DFT results

the gas-phase reaction AlH3(OH2) → AlH3 + H2O was studied in a collision-limit estimate on r2SCAN-D4//PBE0-D3(BJ) (remark: not checked against measurements), where its log10 of the upper-bound first-order rate constant (s⁻¹) in the high-pressure limit at 200 °C equals 7.0, its log10 of the upper-bound first-order rate constant (s⁻¹) in the high-pressure limit at 300 °C equals 8.5 and its log10 of the upper-bound first-order rate constant (s⁻¹) in the high-pressure limit at 400 °C equals 9.6.
Within a collision-limit estimate on ωB97M(2)//PBE0-D3(BJ), the gas-phase reaction Fe(CO)4(N2) → Fe(CO)4 + N2 (remark: not checked against measurements; far from the other functionals; a ground state's spin is unsure) is found to have a log10 of the upper-bound first-order rate constant (s⁻¹) in the high-pressure limit at 200 °C of 4.1, a log10 of the upper-bound first-order rate constant (s⁻¹) in the high-pressure limit at 300 °C of 6.7 and a log10 of the upper-bound first-order rate constant (s⁻¹) in the high-pressure limit at 400 °C of 8.4.
the gas-phase reaction CrCp(CO)2(NO) → CrCp(CO)(NO) + CO was studied in a collision-limit estimate on ωB97M-V//PBE0-D3(BJ) (remark: not checked against measurements; unsure, as CCSD(T) disagrees; spin-contaminated; a ground state's spin is unsure), where its log10 of the upper-bound first-order rate constant (s⁻¹) in the high-pressure limit at 200 °C equals 6.4, its log10 of the upper-bound first-order rate constant (s⁻¹) in the high-pressure limit at 300 °C equals 8.6 and its log10 of the upper-bound first-order rate constant (s⁻¹) in the high-pressure limit at 400 °C equals 10.1.
Within a collision-limit estimate on r2SCAN-D4//PBE0-D3(BJ), the gas-phase reaction SiH3(dmae) → SiH3 + dmae (dmae: 2-dimethylaminoethoxo) (remark: not checked against measurements) is found to have a log10 of the upper-bound first-order rate constant (s⁻¹) in the high-pressure limit at 200 °C of -25.3, a log10 of the upper-bound first-order rate constant (s⁻¹) in the high-pressure limit at 300 °C of -17.5 and a log10 of the upper-bound first-order rate constant (s⁻¹) in the high-pressure limit at 400 °C of -12.0.
Within a collision-limit estimate on r2SCAN-D4//PBE0-D3(BJ), the gas-phase reaction PdCl2(PMe3)2 → PdCl(PMe3)2 + Cl (remark: not checked against measurements) is found to have a log10 of the upper-bound first-order rate constant (s⁻¹) in the high-pressure limit at 200 °C of -22.8, a log10 of the upper-bound first-order rate constant (s⁻¹) in the high-pressure limit at 300 °C of -15.7 and a log10 of the upper-bound first-order rate constant (s⁻¹) in the high-pressure limit at 400 °C of -10.8.
Within a collision-limit estimate on ωB97M-V//PBE0-D3(BJ), the gas-phase reaction MoCl2(NH2)3 → MoCl2(NH2)2 + NH2 (remark: not checked against measurements) is found to have a log10 of the upper-bound first-order rate constant (s⁻¹) in the high-pressure limit at 200 °C of -8.8, a log10 of the upper-bound first-order rate constant (s⁻¹) in the high-pressure limit at 300 °C of -3.9 and a log10 of the upper-bound first-order rate constant (s⁻¹) in the high-pressure limit at 400 °C of -0.4.
Within a collision-limit estimate on ωB97M-V//PBE0-D3(BJ), the gas-phase reaction GeH3(OMe) → GeH2(OMe) + H (remark: not checked against measurements) is found to have a log10 of the upper-bound first-order rate constant (s⁻¹) in the high-pressure limit at 200 °C of -20.8, a log10 of the upper-bound first-order rate constant (s⁻¹) in the high-pressure limit at 300 °C of -14.2 and a log10 of the upper-bound first-order rate constant (s⁻¹) in the high-pressure limit at 400 °C of -9.5.
Within a collision-limit estimate on PBE0-D3(BJ), the gas-phase reaction GaF3(NH2Me) → GaF3 + MeNH2 (remark: not checked against measurements) is found to have a log10 of the upper-bound first-order rate constant (s⁻¹) in the high-pressure limit at 200 °C of -0.5, a log10 of the upper-bound first-order rate constant (s⁻¹) in the high-pressure limit at 300 °C of 2.6 and a log10 of the upper-bound first-order rate constant (s⁻¹) in the high-pressure limit at 400 °C of 4.9.
Within a collision-limit estimate on PBE0-D3(BJ), the gas-phase reaction Cr(CO)5(SMe2) → Cr(CO)4(SMe2) + CO (remark: not checked against measurements) is found to have a log10 of the upper-bound first-order rate constant (s⁻¹) in the high-pressure limit at 200 °C of 0.3, a log10 of the upper-bound first-order rate constant (s⁻¹) in the high-pressure limit at 300 °C of 3.4 and a log10 of the upper-bound first-order rate constant (s⁻¹) in the high-pressure limit at 400 °C of 5.6.
the gas-phase reaction Bi(OSiMe3)3 → Bi(OSiMe3)2 + OSiMe3 was studied in a collision-limit estimate on ωB97M-V//PBE0-D3(BJ) (remark: not checked against measurements), where its log10 of the upper-bound first-order rate constant (s⁻¹) in the high-pressure limit at 200 °C equals -17.9, its log10 of the upper-bound first-order rate constant (s⁻¹) in the high-pressure limit at 300 °C equals -11.2 and its log10 of the upper-bound first-order rate constant (s⁻¹) in the high-pressure limit at 400 °C equals -6.4.
Within a collision-limit estimate on ωB97M-V//PBE0-D3(BJ), the gas-phase reaction AlCl(NMe2)2 → AlCl(NMe2) + NMe2 (remark: not checked against measurements) is found to have a log10 of the upper-bound first-order rate constant (s⁻¹) in the high-pressure limit at 200 °C of -22.9, a log10 of the upper-bound first-order rate constant (s⁻¹) in the high-pressure limit at 300 °C of -15.5 and a log10 of the upper-bound first-order rate constant (s⁻¹) in the high-pressure limit at 400 °C of -10.2.
Within a collision-limit estimate on ωB97M(2)//PBE0-D3(BJ), the gas-phase reaction Ga(acnac) → Ga + acnac (acnac: 4-methylamino-3-penten-2-onato) (remark: not checked against measurements) is found to have a log10 of the upper-bound first-order rate constant (s⁻¹) in the high-pressure limit at 200 °C of -27.3, a log10 of the upper-bound first-order rate constant (s⁻¹) in the high-pressure limit at 300 °C of -19.5 and a log10 of the upper-bound first-order rate constant (s⁻¹) in the high-pressure limit at 400 °C of -14.1.
Within a collision-limit estimate on ωB97M-V//PBE0-D3(BJ), the gas-phase reaction InH2(NEt2) → InH(NEt2) + H (remark: not checked against measurements) is found to have a log10 of the upper-bound first-order rate constant (s⁻¹) in the high-pressure limit at 200 °C of -16.8, a log10 of the upper-bound first-order rate constant (s⁻¹) in the high-pressure limit at 300 °C of -10.9 and a log10 of the upper-bound first-order rate constant (s⁻¹) in the high-pressure limit at 400 °C of -6.8.
the gas-phase reaction WF4(OH)2 → WF4(OH) + OH was studied in a collision-limit estimate on CCSD(T)//PBE0-D3(BJ) (remark: not checked against measurements), where its log10 of the upper-bound first-order rate constant (s⁻¹) in the high-pressure limit at 200 °C equals -22.9, its log10 of the upper-bound first-order rate constant (s⁻¹) in the high-pressure limit at 300 °C equals -15.8 and its log10 of the upper-bound first-order rate constant (s⁻¹) in the high-pressure limit at 400 °C equals -10.8.
Within a collision-limit estimate on PBE0-D3(BJ), the gas-phase reaction GaH3(OMe2) → GaH3 + Me2O (remark: not checked against measurements) is found to have a log10 of the upper-bound first-order rate constant (s⁻¹) in the high-pressure limit at 200 °C of 9.9, a log10 of the upper-bound first-order rate constant (s⁻¹) in the high-pressure limit at 300 °C of 11.1 and a log10 of the upper-bound first-order rate constant (s⁻¹) in the high-pressure limit at 400 °C of 11.8.
Within a collision-limit estimate on r2SCAN-D4//PBE0-D3(BJ), the gas-phase reaction InMe2 → InMe + Me (remark: not checked against measurements) is found to have a log10 of the upper-bound first-order rate constant (s⁻¹) in the high-pressure limit at 200 °C of 4.3, a log10 of the upper-bound first-order rate constant (s⁻¹) in the high-pressure limit at 300 °C of 6.4 and a log10 of the upper-bound first-order rate constant (s⁻¹) in the high-pressure limit at 400 °C of 7.9.
Within a collision-limit estimate on ωB97M(2)//PBE0-D3(BJ), the gas-phase reaction SnMe3(OAc) → SnMe3 + OAc (remark: not checked against measurements) is found to have a log10 of the upper-bound first-order rate constant (s⁻¹) in the high-pressure limit at 200 °C of -25.9, a log10 of the upper-bound first-order rate constant (s⁻¹) in the high-pressure limit at 300 °C of -17.9 and a log10 of the upper-bound first-order rate constant (s⁻¹) in the high-pressure limit at 400 °C of -12.4.
the gas-phase reaction Mn(dmp)2 → Mn(dmp) + dmp (dmp: 3-dimethylaminopropyl) was studied in a collision-limit estimate on ωB97M(2)//PBE0-D3(BJ) (remark: not checked against measurements), where its log10 of the upper-bound first-order rate constant (s⁻¹) in the high-pressure limit at 200 °C equals -12.8, its log10 of the upper-bound first-order rate constant (s⁻¹) in the high-pressure limit at 300 °C equals -6.8 and its log10 of the upper-bound first-order rate constant (s⁻¹) in the high-pressure limit at 400 °C equals -2.6.
Within a collision-limit estimate on PBE0-D3(BJ), the gas-phase reaction SiH2(CO) → SiH2 + CO (remark: not checked against measurements) is found to have a log10 of the upper-bound first-order rate constant (s⁻¹) in the high-pressure limit at 200 °C of 1.8, a log10 of the upper-bound first-order rate constant (s⁻¹) in the high-pressure limit at 300 °C of 4.4 and a log10 of the upper-bound first-order rate constant (s⁻¹) in the high-pressure limit at 400 °C of 6.2.
the gas-phase reaction AlEt3(PH3) → AlEt3 + PH3 was studied in a collision-limit estimate on ωB97M-V//PBE0-D3(BJ) (remark: not checked against measurements; at the collision or kT/h limit), where its log10 of the upper-bound first-order rate constant (s⁻¹) in the high-pressure limit at 300 °C equals 13.1 and its log10 of the upper-bound first-order rate constant (s⁻¹) in the high-pressure limit at 400 °C equals 13.1.
Within a collision-limit estimate on CCSD(T)//PBE0-D3(BJ), the gas-phase reaction Si2H6 → SiH2(SiH3) + H (remark: not checked against measurements) is found to have a log10 of the upper-bound first-order rate constant (s⁻¹) in the high-pressure limit at 200 °C of -23.4, a log10 of the upper-bound first-order rate constant (s⁻¹) in the high-pressure limit at 300 °C of -16.3 and a log10 of the upper-bound first-order rate constant (s⁻¹) in the high-pressure limit at 400 °C of -11.2.
the gas-phase reaction BiH2 → BiH + H was studied in a collision-limit estimate on PBE0-D3(BJ) (remark: not checked against measurements; spin-orbit coupling is treated only roughly), where its log10 of the upper-bound first-order rate constant (s⁻¹) in the high-pressure limit at 200 °C equals -6.9, its log10 of the upper-bound first-order rate constant (s⁻¹) in the high-pressure limit at 300 °C equals -3.0 and its log10 of the upper-bound first-order rate constant (s⁻¹) in the high-pressure limit at 400 °C equals -0.3.
Within a collision-limit estimate on ωB97M(2)//PBE0-D3(BJ), the gas-phase reaction SiH2F2 → SiH2F + F (remark: not checked against measurements) is found to have a log10 of the upper-bound first-order rate constant (s⁻¹) in the high-pressure limit at 200 °C of -55.3, a log10 of the upper-bound first-order rate constant (s⁻¹) in the high-pressure limit at 300 °C of -42.5 and a log10 of the upper-bound first-order rate constant (s⁻¹) in the high-pressure limit at 400 °C of -33.6.
Within a collision-limit estimate on PBE0-D3(BJ), the gas-phase reaction SnCl3(OSiH3) → SnCl3 + OSiH3 (remark: not checked against measurements) is found to have a log10 of the upper-bound first-order rate constant (s⁻¹) in the high-pressure limit at 200 °C of -20.3, a log10 of the upper-bound first-order rate constant (s⁻¹) in the high-pressure limit at 300 °C of -13.5 and a log10 of the upper-bound first-order rate constant (s⁻¹) in the high-pressure limit at 400 °C of -8.7.
Within a collision-limit estimate on ωB97M-V//PBE0-D3(BJ), the gas-phase reaction Sn(OH)3 → Sn(OH)2 + OH (remark: not checked against measurements) is found to have a log10 of the upper-bound first-order rate constant (s⁻¹) in the high-pressure limit at 200 °C of -2.9, a log10 of the upper-bound first-order rate constant (s⁻¹) in the high-pressure limit at 300 °C of 0.5 and a log10 of the upper-bound first-order rate constant (s⁻¹) in the high-pressure limit at 400 °C of 2.9.
Within a collision-limit estimate on ωB97M(2)//PBE0-D3(BJ), the gas-phase reaction [Cd(OiPr)2]2 → 2 Cd(OiPr)2 (remark: not checked against measurements) is found to have a log10 of the upper-bound first-order rate constant (s⁻¹) in the high-pressure limit at 200 °C of 1.7, a log10 of the upper-bound first-order rate constant (s⁻¹) in the high-pressure limit at 300 °C of 4.9 and a log10 of the upper-bound first-order rate constant (s⁻¹) in the high-pressure limit at 400 °C of 7.1.
Within a collision-limit estimate on CCSD(T)//PBE0-D3(BJ), the gas-phase reaction Co(SiCl3)(CO)4 → Co(CO)4 + SiCl3 (remark: not checked against measurements; a large T1 diagnostic) is found to have a log10 of the upper-bound first-order rate constant (s⁻¹) in the high-pressure limit at 200 °C of -9.1, a log10 of the upper-bound first-order rate constant (s⁻¹) in the high-pressure limit at 300 °C of -3.9 and a log10 of the upper-bound first-order rate constant (s⁻¹) in the high-pressure limit at 400 °C of -0.2.
Within a collision-limit estimate on r2SCAN-D4//PBE0-D3(BJ), the gas-phase reaction GaCl2(NEtMe) → GaCl(NEtMe) + Cl (remark: not checked against measurements) is found to have a log10 of the upper-bound first-order rate constant (s⁻¹) in the high-pressure limit at 200 °C of -29.0, a log10 of the upper-bound first-order rate constant (s⁻¹) in the high-pressure limit at 300 °C of -21.0 and a log10 of the upper-bound first-order rate constant (s⁻¹) in the high-pressure limit at 400 °C of -15.4.
the gas-phase reaction SiF3(OtBu) → SiF2(OtBu) + F was studied in a collision-limit estimate on ωB97M(2)//PBE0-D3(BJ) (remark: not checked against measurements), where its log10 of the upper-bound first-order rate constant (s⁻¹) in the high-pressure limit at 200 °C equals -57.3, its log10 of the upper-bound first-order rate constant (s⁻¹) in the high-pressure limit at 300 °C equals -44.2 and its log10 of the upper-bound first-order rate constant (s⁻¹) in the high-pressure limit at 400 °C equals -35.0.
Within a collision-limit estimate on ωB97M(2)//PBE0-D3(BJ), the gas-phase reaction BiCl2(NEt2) → BiCl2 + NEt2 (remark: not checked against measurements) is found to have a log10 of the upper-bound first-order rate constant (s⁻¹) in the high-pressure limit at 200 °C of -2.0, a log10 of the upper-bound first-order rate constant (s⁻¹) in the high-pressure limit at 300 °C of 1.8 and a log10 of the upper-bound first-order rate constant (s⁻¹) in the high-pressure limit at 400 °C of 4.4.
Within a collision-limit estimate on ωB97M(2)//PBE0-D3(BJ), the gas-phase reaction InH2(OH) → InH(OH) + H (remark: not checked against measurements) is found to have a log10 of the upper-bound first-order rate constant (s⁻¹) in the high-pressure limit at 200 °C of -15.6, a log10 of the upper-bound first-order rate constant (s⁻¹) in the high-pressure limit at 300 °C of -10.0 and a log10 of the upper-bound first-order rate constant (s⁻¹) in the high-pressure limit at 400 °C of -6.0.
Within a collision-limit estimate on r2SCAN-D4//PBE0-D3(BJ), the gas-phase reaction YCl3(CO) → YCl3 + CO (remark: not checked against measurements) is found to have a log10 of the upper-bound first-order rate constant (s⁻¹) in the high-pressure limit at 200 °C of 9.9, a log10 of the upper-bound first-order rate constant (s⁻¹) in the high-pressure limit at 300 °C of 11.1 and a log10 of the upper-bound first-order rate constant (s⁻¹) in the high-pressure limit at 400 °C of 11.9.